Calculated properties

| crystal | space group | case | functional | remark | substitutional energy [eV] |
|---|---|---|---|---|---|
| intermetallic CoPt3 | Pm-3m | Be on the Co site, 1/8 substitution | HSE06 | - | 0.33 |
| Mn6CN2 | P-31m | S substituting for N, 1 in 6 | r2SCAN+rVV10 | - | 1.24 |
| delafossite silver aluminate | R-3m | Pt on the Ag site, 1/7 substitution | mBEEF | doubtful: it includes the strain energy of another functional's geometry | 0.95 |
| stannite SnHgCu2Te4 | - | Ge on the Te site, 1/16 substitution | N12 | - | 1.47 |
| Ru9Zn7Sb8 (ruthenium zinc antimonide) | Fm-3m | Sn on the Sb site (4-fold site), 1/8 substitution | PBEsol | - | 0.45 |
| Sn3Ge7Si6 | Cm | P on the Ge site (site 2 of 7), 1/14 substitution | r2SCAN+SOC | doubtful: it includes the strain energy of another functional's geometry | 0.34 |
| MgCN2 (magnesium cyanamide) | R-3m | Ca on the Mg site, 1/16 substitution | HSE06 | doubtful: it includes the strain energy of another functional's geometry | -0.68 |
| CaOF | C2/m | N on the O site, 1/8 substitution | r2SCAN+D4 | - | 3.14 |
| Mn4CrSe8 (manganese chromium selenide) | R-3m | Ge on the Mn site (site 1 of 2), 1/8 substitution | PBEsol | - | 0.48 |
| intermetallic La6Ir2CoAu | R3 | Li on the Au site, 1/4 substitution | r2SCAN | - | 1.82 |
| SrB2PtO6 | R-3 | Co substituting for B, 1 in 8 | r2SCAN | doubtful: two programs disagree under PBEsol | 4.54 |
| cubic barium zirconate | - | Lu on the Ba site, 1/8 substitution | r2SCAN | doubtful | 2.29 |
| Mo3WS4Te4 | P-6m2 | Se on the S site (next to 3 Mo), 1/16 substitution | r2SCAN | doubtful: it includes the strain energy of another functional's geometry | 0.21 |
| intermetallic HfPd | Cmcm | Zn on the Pd site, 1/12 substitution | HSE06 | - | 1.57 |
| CdP2 (cadmium diphosphide) | Pna2_1 | Co on the P site (site 2 of 2), 1/16 substitution | HSE06 | doubtful: it includes the strain energy of another functional's geometry | 2.92 |
| Sr2IrCoSi2 (strontium iridium cobalt silicide) | P-4m2 | Pt on the Ir site, 1/4 substitution | MS1 | doubtful: it includes the strain energy of another functional's geometry | -0.33 |